alpha-SnSe by HSE06, on the structure from r2SCAN+rVV10, of the electrons alone, at long wavelengths => birefringence Δn calculated with HSE06 0.245, HSE06 refractive index 3.801; vs experiment: refractive index 3.9 (orthorhombic distorted rock salt, 300 K)
tetragonal SrHfO3 (space group I4/mcm) by HSE06, on the structure from r2SCAN, of the electrons alone, at long wavelengths => birefringence Δn calculated with HSE06 0.025, HSE06 refractive index 1.970
CaGe2O3 (space group Pnma) by HSE06, on the structure from r2SCAN+rVV10, of the electrons alone, at long wavelengths => birefringence Δn calculated with HSE06 0.033, HSE06 refractive index 2.087
Cd3BeS4 (space group Pmn21) by HSE06, on the structure from r2SCAN, of the electrons alone, at long wavelengths => birefringence Δn calculated with HSE06 0.028, HSE06 refractive index 2.268
CsCdI3 (space group P63/mmc) by HSE06, on the structure from r2SCAN+rVV10, of the electrons alone, at long wavelengths => birefringence Δn calculated with HSE06 0.030, HSE06 refractive index 1.950
BaB2Se6 (space group Cmce) by HSE06, on the structure from r2SCAN+rVV10, of the electrons alone, at long wavelengths => birefringence Δn calculated with HSE06 0.168, HSE06 refractive index 2.372
Si2TeS2 (space group Cc) by HSE06, on the structure from r2SCAN+rVV10, of the electrons alone, at long wavelengths => birefringence Δn calculated with HSE06 0.399, HSE06 refractive index 2.385
Ca3GaN3 (space group P21/c) by HSE06, on the structure from r2SCAN, of the electrons alone, at long wavelengths => birefringence Δn calculated with HSE06 0.035, HSE06 refractive index 2.323
orthorhombic PbO by HSE06, on the structure from r2SCAN+rVV10, of the electrons alone, at long wavelengths => birefringence Δn calculated with HSE06 0.142, HSE06 refractive index 2.431; vs experiment: size of the birefringence 0.2 (massicot, at 671 nm, greatest minus least index, Li light), refractive index 2.51 (massicot, at 589 nm)